Simulation summary

| formula | case | functional | remark | result |
|---|---|---|---|---|
| bare SrO-terminated tetragonal SrTiO3(001) | etch step Br2(g) → Br (on 1 O and 2 Sr) + Br (on 2 Sr) (Br2 breaking its Br-Br bond), surface area of 1.21 nm² per cell | r2SCAN+rVV10 | - | zero-point energy correction to the activation barrier, measured from the initial state of the path 0.00 eV; zero-point correction to the apparent activation barrier, measured from the separated reactants 0.01 eV; zero-point vibrational energy correction to the reaction energy, separated reactants to product 0.02 eV |
| monoclinic ZrO2(001) with a bridging hydroxyl coverage of 7.5 OH/nm² | reaction O-H* + ZrCp(NMe2)3 → O-Zr(C5H5)(NMe2)2* + HNMe2 (first ligand exchange), A = 1.07 nm² per surface cell | r2SCAN+rVV10 | - | zero-point vibrational contribution to the activation energy out of the adsorbed precursor state -0.08 eV; ΔZPE of the transition state relative to the separated reactants -0.04 eV; zero-point energy correction to the adsorption energy before reaction 0.05 eV; zero-point energy correction to the reaction energy from the separated reactants to the separated products 0.02 eV |
| α-cristobalite SiO2(101) with 4.9 single silanols per nm² | reaction O-SiMe3* + N2O → O-SiMe2(OMe)* + N2 (oxidant's insertion; following O-H* + SiMe3(NMe2) → O-SiMe3* + HNMe2; the grafted Si is bonded to one O of the surface), 1.63 nm² cell | r2SCAN+rVV10 | - | zero-point vibrational contribution to the activation energy out of the adsorbed precursor state -0.07 eV; ΔZPE of the transition state relative to the separated reactants -0.04 eV; zero-point energy correction to the adsorption energy before reaction 0.03 eV; zero-point energy correction to the reaction energy from the separated reactants to the separated products 0.01 eV |
| Si(100)-(2×1):H, one H per surface dimer atom | reaction Si-H* + MoCl5 → Si-Cl* + MoHCl4 (ligand's swap with surface hydrogen), A = 1.18 nm² per surface cell | r2SCAN+rVV10 | - | zero-point vibrational contribution to the activation energy out of the adsorbed precursor state -0.01 eV; ΔZPE of the transition state relative to the separated reactants -0.01 eV; zero-point energy correction to the adsorption energy before reaction 0.00 eV; zero-point energy correction to the reaction energy from the separated reactants to the separated products 0.00 eV |
| fluorinated rutile SnO2(110), with 9.3 F per nm² | ligand transfer F* + SiCl4 → Cl* + SiFCl3, which hands Cl to a top Sn atom (originally bonded to 5 O and 1 F), 1.29 nm² cell | r2SCAN+rVV10 | sensitive to the slab's thickness | ZPE correction to Ea (from the adsorbed state) -0.01 eV; zero-point correction to the apparent activation barrier, measured from the separated reactants 0.01 eV; zero-point correction to the adsorption energy before reaction 0.01 eV; zero-point energy correction to the reaction energy, from separated reactants to separated products 0.01 eV |
| clean Si(001)-2×1 with a single Ga atom at the nearest non-bonded equivalent surface site | reaction PH3(g) → PH2* + H* (dissociative adsorption) at the two atoms of one dimer (bare Si and bare Si), A = 2.36 nm² per surface cell | r2SCAN+rVV10 | the adsorbed state is at another site | zero-point vibrational contribution to the activation energy out of the adsorbed precursor state -0.09 eV; zero-point energy correction to the adsorption energy before reaction 0.09 eV |
| bare AlAs(110) | reaction In (adatom) + Al (top layer) → In (top layer) + Al (adatom) (an adatom's exchange into the top layer), A = 1.36 nm² per surface cell | r2SCAN+rVV10 | - | ZPE contribution to the activation energy -0.02 eV; difference in zero-point energy between products and reactants (products minus reactants) -0.01 eV |
| Si(001)-(2×1):H | reaction AsH3(g) + H* → AsH2* + H2(g) (exchange with a surface group; the two bonds swap partners) at a surface Ge atom next to Si, A = 2.36 nm² per surface cell | r2SCAN+rVV10 | - | zero-point vibrational contribution to the activation energy out of the adsorbed precursor state -0.06 eV; ΔZPE of the transition state relative to the separated reactants -0.03 eV; zero-point energy correction to the adsorption energy before reaction 0.03 eV; zero-point energy correction to the reaction energy from the separated reactants to the separated products -0.09 eV |
| clean Si(001)-(2×1) | reaction SiH4(g) → SiH3* + H* (dissociative adsorption; SiH3 goes to the Sb atom and H to the Si atom) at the two atoms of one dimer (bare Si and bare Sb), A = 2.36 nm² per surface cell | r2SCAN+rVV10 | other bonds change too; the saddle covers only part of the step | zero-point vibrational contribution to the activation energy out of the adsorbed precursor state -0.05 eV; ΔZPE of the transition state relative to the separated reactants -0.03 eV |
| clean AlN(10-10) | reaction In (adatom) + Al (top layer) → In (top layer) + Al (adatom) (an adatom's exchange into the top layer), 1.23 nm² cell | r2SCAN+rVV10 | - | ZPE contribution to the activation energy -0.07 eV; difference in zero-point energy between products and reactants (products minus reactants) -0.04 eV |
| amorphous InGaZnO4 surface bearing 6.9 OH per square nanometre | etch step *In + *OH + HF(g) + NH3(g) → *In-F + H2O(g) + NH3(g) (HF turning OH into H2O, with NH3 as the proton's relay, with its F going to In), surface area of 1.16 nm² per cell | r2SCAN+rVV10 | one patch of a glass that a learned potential made; the saddle covers only a later part of the step; the surface is metastable, as it has a lower form | zero-point energy correction to the activation barrier, measured from the initial state of the path -0.09 eV; zero-point correction to the apparent activation barrier, measured from the separated reactants 0.14 eV |
| bare anatase TiO2(101) | etch step CH3Cl(g) → CH3 (on 1 O) + Cl (on 1 Ti) (CH3Cl breaking its C-Cl bond), 1.16 nm² cell | r2SCAN+rVV10 | - | ZPE correction to Ea (from the adsorbed state) -0.02 eV; zero-point correction to the apparent activation barrier, measured from the separated reactants 0.02 eV; zero-point correction to the adsorption energy before reaction 0.04 eV; zero-point vibrational energy correction to the reaction energy, separated reactants to product 0.05 eV |
| chlorinated monoclinic HfO2(-111), with 2.3 terminal Cl and 6.9 bridging Cl per nm² | etch step *HfCl2 + HCl(g) → *HfCl2-Cl + H (on 1 O) (HCl splitting its H-Cl bond), at a site where one Hf atom starts bonded to O at 1.98, O at 2.03, O at 2.06, O at 2.17, O at 2.31, Cl at 2.42, Cl at 2.73 Å, 1.31 nm² cell | r2SCAN+rVV10 | includes the strain of a crowded layer | ZPE correction to Ea (from the adsorbed state) -0.03 eV; zero-point correction to the apparent activation barrier, measured from the separated reactants 0.01 eV; zero-point correction to the adsorption energy before reaction 0.04 eV; zero-point vibrational energy correction to the reaction energy, separated reactants to product 0.15 eV |
| otherwise clean AlN(11-20) | reaction OH* → O* + H* (decomposition of an adsorbed fragment; the group's H moves to a surface N atom that is three or more bonds from its site, and its O atom bonds to a surface Al atom that is two bonds from its site) at two bonded surface atoms (Al-OH and N-H), 1.07 nm² cell | r2SCAN+rVV10 | - | zero-point correction to the activation barrier -0.10 eV; zero-point correction to the reaction energy 0.01 eV |
| bare Pt(111) facet | reaction RuCp2 → Ru(C5H5)* + C5H5* (dissociative adsorption), A = 1.07 nm² per surface cell | r2SCAN+rVV10 | its electronic state is in doubt; the saddle covers only a later part of the step | zero-point correction to the activation barrier, from the start of the path -0.04 eV; ΔZPE of the transition state relative to the separated reactants -0.09 eV |
| H/Ge(110) surface, H-covered everywhere but the reaction site | reaction Cl* + H* → HCl(g) (recombinative desorption) at two bonded surface atoms (Ge-Cl and Sn-H), A = 1.36 nm² per surface cell | r2SCAN+rVV10 | - | ZPE contribution to the activation energy -0.08 eV; difference in zero-point energy between the separated products and the reactant state (products minus reactant) -0.04 eV |
| bare W(110) facet | reaction BH3 → BH2* + H* (dissociative adsorption), A = 1.13 nm² per surface cell | r2SCAN+rVV10 | - | zero-point vibrational contribution to the activation energy out of the adsorbed precursor state -0.09 eV; ΔZPE of the transition state relative to the separated reactants -0.02 eV; zero-point energy correction to the adsorption energy before reaction 0.07 eV; zero-point vibrational energy (ZPVE) correction to the reaction energy of the product relative to the separated reactants 0.00 eV |
| Re(0001) with 1.0 Br per nm² on its terrace | etch step *ReBr2 + *Br → ReBr3(g) (the Re is an adatom, and takes Br from the terrace), 1.05 nm² cell | r2SCAN+rVV10 | - | zero-point correction to the activation barrier (from an intermediate) -0.01 eV |
| Ge(100)-(2×1), with one Cl on each dimer atom | etch step (*Ge)2(*GeCl)GeCl + NH3(g) → (*Ge)2(*GeCl)Ge(NH2) + HCl(g) (NH3 replacing Cl), 1.28 nm² cell | r2SCAN+rVV10 | the saddle may be that of another motion | barrier ZPE correction (referenced to the adsorbed initial state) -0.15 eV; ZPE(TS) − ZPE(separated reactants) -0.02 eV |
| β-Si3N4(0001) surface with 6.0 NH2 groups and 6.0 NH groups per nm² | etch step (*N)2(*NH)SiF + NH3(g) → (*N)2SiF(NH2)···*NH2 (NH3 adding across the Si-N back bond (to *NH)), simulation cell of 1.50 nm² | r2SCAN+rVV10 | - | barrier ZPE correction (referenced to the adsorbed initial state) -0.07 eV; ZPE(TS) − ZPE(separated reactants) -0.02 eV; ZPE correction to the reactant adsorption energy 0.05 eV; change in zero-point energy from the separated reactants to the product 0.13 eV |
| clean GaN(000-1) with a 2×2 Ga-adatom reconstruction | reaction GaCl3(g) → GaCl2* + Cl* (dissociative adsorption; GaCl2 goes to the N rest atom and Cl to the Ga adatom) at an adatom and the nearest rest atom (bare Ga and bare N), A = 1.05 nm² per surface cell | r2SCAN+rVV10 | - | zero-point vibrational contribution to the activation energy out of the adsorbed precursor state -0.01 eV; ΔZPE of the transition state relative to the separated reactants 0.02 eV; zero-point energy correction to the adsorption energy before reaction 0.03 eV; zero-point vibrational energy (ZPVE) correction to the reaction energy of the product relative to the separated reactants 0.03 eV |
| clean Si(001)-2×1, with one C atom in the nearest like top site that isn't bonded to the site | reaction SiH3CH3(g) → SiH2CH3* + H* (dissociative adsorption) at the two atoms of one dimer (bare Si and bare Si), 2.36 nm² cell | r2SCAN+rVV10 | - | zero-point vibrational contribution to the activation energy out of the adsorbed precursor state -0.01 eV; ΔZPE of the transition state relative to the separated reactants 0.01 eV; zero-point energy correction to the adsorption energy before reaction 0.03 eV; zero-point vibrational energy (ZPVE) correction to the reaction energy of the product relative to the separated reactants 0.05 eV |
| (0001)-oriented GaN with an otherwise H-terminated surface and one Mg in place of the nearest top atom of the same kind that is not bound to the reacting site | reaction NH3(g) + CH3* → NH2* + CH4(g) (exchange with a surface group; the molecule's H atom bonds to the surface group's C atom, and the rest of the molecule stays on the surface) at a surface Ga atom, H on 3 of every 4 surface atoms, including a neighbouring Ga, 1.05 nm² slab cell | r2SCAN+rVV10 | other bonds change too; the surface rearranged as it relaxed | zero-point correction to the activation barrier, from the start of the path -0.17 eV; ΔZPE of the transition state relative to the separated reactants -0.03 eV; zero-point energy correction to the adsorption energy before reaction 0.12 eV; zero-point energy correction to the reaction energy from the separated reactants to the separated products 0.02 eV |
| Al(111) with 5.4×10¹⁴ Cl/cm² on its terrace | etch step *AlCl2 + *Cl → AlCl3(g) (the Al is an adatom, and takes Cl from the terrace), surface area of 1.10 nm² per cell | r2SCAN+rVV10 | - | zero-point-energy contribution to the activation barrier -0.01 eV |